Computed values

| compound | symmetry | method | result |
|---|---|---|---|
| MgAlB4 | Immm | r2SCAN | mean Bader charge (Mg) 1.68 e; mean Bader charge (Al) 2.28 e; mean Bader charge (B) -0.99 e |
| Cu$_2$InZr$_2$ | P4/mbm | r2SCAN | mean Bader charge (Zr) 1.46 e; mean Bader charge (Cu) -1.19 e; mean Bader charge (In) -0.53 e |
| Ca$_2$Cu$_4$Ga$_3$Sn | P-4m2 | r2SCAN | mean Bader charge (Ca) 1.41 e; mean Bader charge (Cu) -0.50 e; mean Bader charge (Ga) -0.22 e; mean Bader charge (Sn) -0.16 e |
| Br$_5$In$_4$Tl | Immm | r2SCAN+rVV10 | mean Bader charge (Tl) 0.67 e; mean Bader charge (In) 0.72 e; mean Bader charge (Br) -0.71 e |
| Au$_2$Mg | C2/m | r2SCAN | mean Bader charge (Mg) 1.63 e; mean Bader charge (Au) -0.82 e |
| As$_{25}$Ga$_{27}$N$_2$ | P1 | r2SCAN | mean Bader charge (Ga) 0.82 e; mean Bader charge (As) -0.77 e; mean Bader charge (N) -1.50 e |
| NH4SnBr3 | P21 | r2SCAN+rVV10 | mean Bader charge (N) -1.15 e; mean Bader charge (H) 0.48 e; mean Bader charge (Sn) 1.19 e; mean Bader charge (Br) -0.66 e |
| Au$_6$SrZn$_3$ | P2$_1$/c | r2SCAN | mean Bader charge (Sr) 1.46 e; mean Bader charge (Au) -0.50 e; mean Bader charge (Zn) 0.51 e |
| In$_2$IrMg$_6$ | Immm | r2SCAN | mean Bader charge (Mg) 1.41 e; mean Bader charge (Ir) -4.09 e; mean Bader charge (In) -2.18 e |
| DySe2 | P4/nmm | r2SCAN | mean Bader charge (Dy) 1.88 e; mean Bader charge (Se) -0.94 e |
| LaPt2Au3 | Imm2 | r2SCAN | mean Bader charge (La) 1.75 e; mean Bader charge (Pt) -0.46 e; mean Bader charge (Au) -0.28 e |
| CrAu3 | I4/mmm | r2SCAN | mean Bader charge (Cr) 1.02 e; mean Bader charge (Au) -0.34 e |
| InMgS$_4$Ti | Imma | r2SCAN | mean Bader charge (Mg) 1.68 e; mean Bader charge (In) 1.46 e; mean Bader charge (Ti) 1.76 e; mean Bader charge (S) -1.23 e |
| La$_4$Rh$_3$Si | Pmm2 | r2SCAN | mean Bader charge (La) 1.29 e; mean Bader charge (Rh) -1.38 e; mean Bader charge (Si) -1.03 e |
| La$_2$Rh$_5$SnZn$_2$ | P4/mbm | r2SCAN | mean Bader charge (La) 1.47 e; mean Bader charge (Rh) -0.72 e; mean Bader charge (Zn) 0.13 e; mean Bader charge (Sn) 0.40 e |
| BiCa$_4$OP | I4mm | r2SCAN | mean Bader charge (Ca) 1.43 e; mean Bader charge (Bi) -2.07 e; mean Bader charge (P) -2.13 e; mean Bader charge (O) -1.53 e |
| Ba$_2$MgTe$_3$ | Pnma | r2SCAN+rVV10 | mean Bader charge (Ba) 1.42 e; mean Bader charge (Mg) 1.60 e; mean Bader charge (Te) -1.48 e |
| RhPdCuGe | F-43m | r2SCAN | mean Bader charge (Rh) -0.39 e; mean Bader charge (Pd) -0.31 e; mean Bader charge (Cu) 0.27 e; mean Bader charge (Ge) 0.44 e |
| CaLaSeTe | R3m | r2SCAN+rVV10 | mean Bader charge (Ca) 1.44 e; mean Bader charge (La) 1.55 e; mean Bader charge (Te) -1.44 e; mean Bader charge (Se) -1.55 e |
| Ag$_3$Au$_4$Ca$_2$ | Fmmm | r2SCAN | mean Bader charge (Ca) 1.45 e; mean Bader charge (Ag) -0.15 e; mean Bader charge (Au) -0.61 e |
| HfNNb | P3m1 | r2SCAN | mean Bader charge (Hf) 1.44 e; mean Bader charge (Nb) 0.42 e; mean Bader charge (N) -1.85 e |
| F$_6$Fe$_3$O$_6$Sb$_4$ | R3m | r2SCAN+U | mean Bader charge (Fe) 1.57 e; mean Bader charge (Sb) 2.05 e; mean Bader charge (O) -1.32 e; mean Bader charge (F) -0.83 e |
| C$_2$HAgN$_4$O$_2$ | P2$_1$/c | r2SCAN+rVV10 | mean Bader charge (Ag) 0.67 e; mean Bader charge (C) 1.25 e; mean Bader charge (O) -0.49 e; mean Bader charge (N) -0.59 e; mean Bader charge (H) 0.19 e |
| Mg$_3$O$_7$Ti$_2$ | Cmc2$_1$ | r2SCAN | mean Bader charge (Mg) 1.76 e; mean Bader charge (Ti) 2.34 e; mean Bader charge (O) -1.42 e |
| CeK$_2$O$_{12}$W$_3$ | R-3m | r2SCAN | mean Bader charge (K) 0.91 e; mean Bader charge (Ce) 2.45 e; mean Bader charge (W) 3.19 e; mean Bader charge (O) -1.16 e |
| AlAuV$_2$ | P4/mmm | r2SCAN | mean Bader charge (V) 0.68 e; mean Bader charge (Au) -2.35 e; mean Bader charge (Al) 1.00 e |
| Al$_2$BaP$_2$ | P2$_1$/c | r2SCAN | mean Bader charge (Ba) 1.40 e; mean Bader charge (Al) 1.46 e; mean Bader charge (P) -2.16 e |
| Ir$_5$La$_8$Ru | I-4 | r2SCAN | mean Bader charge (La) 1.31 e; mean Bader charge (Ru) -1.63 e; mean Bader charge (Ir) -1.78 e |
| AuTiZn | P-6m2 | r2SCAN | mean Bader charge (Ti) 1.36 e; mean Bader charge (Au) -1.29 e; mean Bader charge (Zn) -0.07 e |
| CeMg$_2$N$_4$Ti | Pmn2$_1$ | r2SCAN | mean Bader charge (Ce) 2.01 e; mean Bader charge (Mg) 1.70 e; mean Bader charge (Ti) 2.01 e; mean Bader charge (N) -1.85 e |
| Co$_3$Ir | Pnma | r2SCAN | mean Bader charge (Co) 0.22 e; mean Bader charge (Ir) -0.65 e |
| Ca$_8$SnZn$_2$ | Imm2 | r2SCAN | mean Bader charge (Ca) 1.16 e; mean Bader charge (Zn) -3.21 e; mean Bader charge (Sn) -2.88 e |